Simulation summary

According to PBEsol on r2SCAN+rVV10 geometries, a missing O atom at the 180° domain boundary on (112̄0) in wurtzite-phase ZnO (armchair inversion domain boundary, defect charge state 0, one defect per 116 Å² of wall area, wall kept planar as it moves) (remark: not checked against measurements) has a barrier to the wall stepping through the defect in the more favourable direction of 0.956 eV, an activation energy for the domain wall to step through the defect (harder direction) of 0.957 eV, a highest overall energy barrier for domain-wall motion past the defect in the easier direction of 1.058 eV, a highest overall energy barrier for domain-wall motion past the defect in the harder direction of 1.058 eV and a domain-wall motion barrier without the defect, for the same wall area of 0.956 eV.
According to HSE06 on r2SCAN+rVV10 geometries, Mg_Ga substitutional defect at the 180° DW on (112̄0) in wz-GaN (armchair inversion domain boundary, defect charge state -1, one defect per 114 Å² of wall area, wall kept planar as it moves) (remark: not checked against measurements; uncorrected for its images' field, which can attract the wall) has a barrier to the wall stepping through the defect in the more favourable direction of 2.193 eV, an activation energy for the domain wall to step through the defect (harder direction) of 2.193 eV, a highest overall energy barrier for domain-wall motion past the defect in the easier direction of 2.304 eV and a highest overall energy barrier for domain-wall motion past the defect in the harder direction of 2.305 eV.
According to PBEsol on r2SCAN+rVV10 geometries, W in place of Hf at the 180° domain wall on (100) in polar orthorhombic (Pca21) HfO2 (with the tetragonal pattern kept and the polar layers in register, charge +2, defect at (0, 0, 0) of the non-polar parent's cell, one defect per 51 Å² of wall, wall moving with oxygen staying in its cation tetrahedron) (remark: not checked against measurements; the fixed cell favours places midway through a step; depends on the cell's width; uncorrected for its images' field, which can attract the wall) has a barrier to the wall stepping through the defect in the more favourable direction of 0.581 eV, an activation energy for the domain wall to step through the defect (harder direction) of 0.585 eV, a highest overall energy barrier for domain-wall motion past the defect in the easier direction of 0.581 eV and a highest overall energy barrier for domain-wall motion past the defect in the harder direction of 0.585 eV.
According to LDA on r2SCAN+rVV10 geometries, Al in place of Zr paired with a vacancy of O at the 180° domain wall on (010) in polar orthorhombic (Pca21) ZrO2 (with the tetragonal pattern kept and the polar layers in register, charge +1, defect at (0, 0, 0) and (-0.25, -0.25, 0.25) of the non-polar parent's cell, 3-fold O site, one defect per 54 Å² of wall, wall moving with oxygen staying in its cation tetrahedron) (remark: not checked against measurements; the wall slides freely from some places; uncorrected for its images' field, which can attract the wall; may be far too low, as this method favours a form midway through the step) has a barrier to the wall stepping through the defect in the more favourable direction of 0.013 eV and an activation energy for the domain wall to step through the defect (harder direction) of 0.471 eV.
According to r2SCAN on r2SCAN+rVV10 geometries, Mn in place of Ti paired with a vacancy of O at the 180° domain wall on (100) in tetragonal BaTiO3 (with a and b clamped to SrTiO3, charge 0, defect at (0.5, 0.5, 0.5) and (0.5, 0.5, 0) of the non-polar parent's cell, one defect per 65 Å² of wall, wall moving held flat) (remark: not checked against measurements; one structure has almost no gap; the defect partly reverses its neighbours) has a barrier to the wall stepping through the defect in the more favourable direction of 0.127 eV, an activation energy for the domain wall to step through the defect (harder direction) of 0.146 eV, a highest overall energy barrier for domain-wall motion past the defect in the easier direction of 0.390 eV and a highest overall energy barrier for domain-wall motion past the defect in the harder direction of 0.391 eV.
According to r2SCAN+rVV10, Nb in place of Ti at the 180° domain wall on (100) in tetragonal BaTiO3 (with a and b clamped to SrTiO3, charge +1, defect at (0.5, 0.5, 0.5) of the non-polar parent's cell, one defect per 65 Å² of wall, wall moving held flat) (remark: not checked against measurements; uncorrected for its images' field, which can attract the wall) has a barrier to the wall stepping through the defect in the more favourable direction of 0.245 eV and an activation energy for the domain wall to step through the defect (harder direction) of 0.245 eV.